DFT results

(010) In₂AlF₆ surface (space group C2/m), 10.8 Å film / HSE06 (remark: doubtful: it includes the strain energy of another functional's geometry) / surface energy: 0.2 J/m2
(100) Ca₂AsH surface (space group P4/nmm), 8.7 Å film / MACE-MPA-0 (machine-learned potential) / surface energy: 0.6 J/m2
(100) Ag₂Al₂SSe₃ surface (space group C2), 16.3 Å film / rVV10 (remark: doubtful: it includes the strain energy of another functional's geometry) / surface energy: 0.9 J/m2
(100) CaFeO₂Cl surface (space group C2/m), 9.4 Å film / PBEsol (remark: not the ground state) / surface energy: 0.6 J/m2